Calculated properties

We ran r²SCAN on HoInPt4 (#216) and found that its wavelength of the dip in reflectivity is 700 nm and its reflectivity at the dip is 52 %.

We ran r²SCAN+rVV10 on CaLaAuSe3 (Cmcm) and found that its volume per atom is 26 Å3/atom.

We ran r²SCAN on LaPd4Si4Sr (#123) and found that its absorption cross section per particle volume (C_abs/V) for a small sphere immersed in water, 400 to 700 nm is 30 μm²/μm³ and its absorption cross section per particle volume (C_abs/V) for a small sphere immersed in water, 700 to 1350 nm is 5.7 μm²/μm³.

When Co2MnTi (#123) is calculated with r²SCAN, the saturation magnetisation μ_0M_s is 1.16 T and the spin polarisation at the Fermi level is 61 %.

We ran HSE06 on BiFeO(AsO4) (P-1) and found that its computed E_gap is 2.7 eV.

We ran r²SCAN on Mg3Mo2O8(SeO3) (P-1) and found that its me* (DOS) is 9.8 mₑ, its effective conduction band density of states (300 K) is 7.7e+20 cm^-3, its energy difference between the first and second conduction bands is 0.05 eV, its mh* is 21 mₑ, its hole density-of-states effective mass is 13 mₑ and its effective density of states in the valence band at 300 K is 1.2e+21 cm^-3.

When SrPtTe (P63/mmc) is calculated with r²SCAN+rVV10, the Bader partial charge averaged over Sr sites is 1.46 e, the Bader partial charge averaged over Pt sites is -1.02 e and the Bader partial charge averaged over Te sites is -0.44 e.

When P3SSc4 (#221) is calculated with r²SCAN, the ε2^inter(0.5 eV) is 7.8, the ε2^inter(0.75 eV) is 2.5, the ε2^inter(1 eV) is 4.1, the ε2^inter(1.25 eV) is 7.6, the ε2^inter(1.5 eV) is 7.7 and the ε2^inter(2 eV) is 8.0.

We ran r²SCAN on MnNiTe6 (#148) and found that its density is 7.12 g/cm³.

We ran r²SCAN on FHoO4S (#62) and found that its heat of formation is -2.8 eV atom⁻¹.

We ran r²SCAN+rVV10 on Ba8IrZn2 (#12) and found that its volume dependence of the magnetic moment, ∂ln m/∂ln V is -0.36 and its bulk modulus (K) is 10.9 GPa.

When Ga3La2 (#63) is calculated with r²SCAN, the unscreened free-electron (Drude) plasma energy is 2.29 eV, the minimum unscreened ħω_p over polarizations is 1.76 eV, the lowest bulk plasmon energy is 12.72 eV, the percentage of solar radiation absorbed by an opaque slab is 49 %, the daylight transmittance of a 10 nm film is 24 % and the hyperbolic window width is 0.00 eV.